Calculated properties

Q: What does DFT-r2SCAN give for Zn substituting for In in BaCu3InS4 (Ama2) (1 in 4)?
A: The lattice parameter a is 10.45 Å, the cell length b is 10.77 Å, the lattice parameter c is 6.648 Å, the avg. dopant–NN distance (4 neighbors) is 2.371 Å and the ΔV/V (per-atom volumes) is -1.448 %.

Task: estimate the DFT-r2SCAN result for a Ta_{Sc} center (14-fold site) in Sc3VRu4 (P4/mmm) (1 in 12).
Answer: lattice parameter a 3.124 Å, lattice parameter c 12.69 Å, avg. dopant–NN distance (14 neighbors) 2.893 Å and ΔV/V (per-atom volumes) -0.124 %

Task: estimate the DFT-PBEsol result for Mn5Ge (Cmmm) (remark: doubtful).
Answer: lattice parameter a 3.719 Å, cell length b 9.720 Å, lattice parameter c 3.692 Å, crystal density 8.641 g/cm³, average nearest-neighbour interatomic distance 2.400 Å and shortest interatomic distance 2.343 Å

Task: estimate the DFT-PBEsol result for Bi substituting for Ti in Ti3InN (R-3m) (1 in 21).
Answer: lattice parameter a 5.993 Å, lattice parameter c 7.251 Å, avg. dopant–NN distance (2 neighbors) 2.613 Å and ΔV/V (per-atom volumes) 3.038 %

Task: estimate the DFT-r2SCAN result for a Mg_{Ca} center in CaPtF6 (R-3) (1 in 4).
Answer: lattice parameter a 5.144 Å, lattice parameter c 14.60 Å, avg. dopant–NN distance (6 neighbors) 2.044 Å and ΔV/V (per-atom volumes) -4.724 %

Task: estimate the DFT-r2SCAN result for a Cl_{S} center in NiAs-type TiS (1 in 18).
Answer: lattice parameter a 3.265 Å, lattice parameter c 6.442 Å, avg. dopant–NN distance (6 neighbors) 2.571 Å and ΔV/V (per-atom volumes) 0.281 %

Task: estimate the DFT-r2SCAN result for a Ba_{K} center in K2SrCd2O4 (C2/m) (1 in 6).
Answer: lattice parameter a 12.59 Å, cell length b 3.713 Å, lattice parameter c 9.040 Å, avg. dopant–NN distance (5 neighbors) 2.682 Å and ΔV/V (per-atom volumes) 0.377 %

Task: estimate the DFT-r2SCAN result for Al substituting for Co (site 6 of 8) in Ru2Co4Cu (P3m1) (4.17% Al).
Answer: lattice parameter a 2.592 Å, lattice parameter c 28.76 Å, avg. dopant–NN distance (12 neighbors) 2.557 Å and ΔV/V (per-atom volumes) 0.541 %

Q: What does DFT-r2SCAN give for Mg2Ir2Si (C2/m)?
A: The lattice parameter a is 8.632 Å, the cell length b is 8.631 Å and the lattice parameter c is 4.357 Å.

Q: What does DFT-r2SCAN give for L11 PdAg (R-3m)?
A: The lattice parameter a is 2.831 Å and the lattice parameter c is 13.78 Å.

Q: What does DFT-r2SCAN give for a Fe_{Mn} center in LiCu3MnSe4 (P-43m) (1 in 4)?
A: The lattice parameter a is 5.668 Å, the avg. dopant–NN distance (4 neighbors) is 2.382 Å and the ΔV/V (per-atom volumes) is -0.355 %.

Task: estimate the DFT-PBEsol result for a (100) film of Zr4PtCu (about 10 Å thick).
Answer: lattice parameter a 5.182 Å, cell length b 6.637 Å, average nearest-neighbour interatomic distance 2.700 Å and vertical height h between the lowest and highest atoms 8.182 Å

Task: estimate the DFT-r2SCAN result for a Fe_{Ni} center in HfNiSi2 (P4/nmm) (1 in 8).
Answer: lattice parameter a 3.664 Å, lattice parameter c 8.778 Å, avg. dopant–NN distance (12 neighbors) 2.597 Å and ΔV/V (per-atom volumes) -0.210 %

Task: estimate the DFT-r2SCAN result for a Cr_{Mn} center in Heusler MnIr2Ga (1 in 8).
Answer: lattice parameter a 6.046 Å, avg. dopant–NN distance (8 neighbors) 2.585 Å and ΔV/V (per-atom volumes) 0.038 %

Task: estimate the DFT-r2SCAN result for Zr4Co24GaSi13 (P-6).
Answer: lattice parameter a 8.989 Å and lattice parameter c 7.124 Å

Q: What does DFT-r2SCAN give for Ga substituting for Fe in Ba3FeO4 (R-3c) (1 in 4)?
A: The lattice parameter a is 7.867 Å, the lattice parameter c is 16.87 Å, the avg. dopant–NN distance (3 neighbors) is 1.825 Å and the ΔV/V (per-atom volumes) is 0.136 %.

Q: What does DFT-r2SCAN give for a Zr_{Ti} center (8-fold site) in Ti5Ge3O (P6_3/mcm) (1 in 20)?
A: The lattice parameter a is 7.525 Å, the lattice parameter c is 5.252 Å, the avg. dopant–NN distance (8 neighbors) is 2.695 Å and the ΔV/V (per-atom volumes) is 1.478 %.

Q: What does DFT-r2SCAN give for a Sb_{P} center in Cu2PS4 (I-42m) (1 in 8)?
A: The lattice parameter a is 5.411 Å, the lattice parameter c is 9.340 Å, the avg. dopant–NN distance (4 neighbors) is 2.366 Å and the ΔV/V (per-atom volumes) is 0.622 %.

Q: What does DFT-r2SCAN give for Sc2HfN3 (P-3m1)?
A: The lattice parameter a is 3.186 Å and the lattice parameter c is 7.807 Å.

Task: estimate the DFT-r2SCAN result for an Ir_{Pt} center in SrPt2Cd4 (P4_2/mnm) (1 in 8) (remark: doubtful: the k-mesh, or the interpolation on it, may be too coarse).
Answer: lattice parameter a 8.330 Å and lattice parameter c 4.424 Å

Task: estimate the DFT-r2SCAN result for a Be_{Mg} center in MgCdZn2Se4 (Pmm2) (1 in 4).
Answer: lattice parameter a 4.094 Å, cell length b 4.097 Å, lattice parameter c 11.64 Å, avg. dopant–NN distance (4 neighbors) 2.287 Å and ΔV/V (per-atom volumes) -2.531 %

Task: estimate the DFT-r2SCAN result for an Ir_{Co} center in Sc4RhCo2Zn (R-3m) (12.5% Ir).
Answer: lattice parameter a 4.543 Å, lattice parameter c 22.39 Å, avg. dopant–NN distance (14 neighbors) 2.980 Å and ΔV/V (per-atom volumes) 0.187 %

Q: What does DFT-r2SCAN give for Sc2TeSe (P6_3/mmc)?
A: The lattice parameter a is 3.960 Å, the lattice parameter c is 13.30 Å, the crystal density is 5.451 g/cm³, the average nearest-neighbour interatomic distance is 2.765 Å and the shortest interatomic distance is 2.696 Å.

Task: estimate the DFT-r2SCAN result for Ca8PdAu5 (I-4).
Answer: lattice parameter a 9.015 Å and lattice parameter c 9.061 Å